First-principles data

NaLi3C2O6 (C2/m) by PBE+D3 (remark: doubtful) -> reciprocal of the direction-averaged inverse hole effective mass 2.665 m0
AuCu3Sn4 (P2/m), at 3 GPa by SCAN -> DOS near E_F (about ±0.2 eV) 0.309 states/eV per atom
Zr3As (P63/mmc) by PET-OMAD-S (machine-learned potential) -> C11 -1811 GPa, C12 2080 GPa, C13 69.12 GPa, C33 180.2 GPa, C44 29.60 GPa
TlGaSSe, sheet by LDA (remark: doubtful) -> CBM depth below vacuum 4.7 eV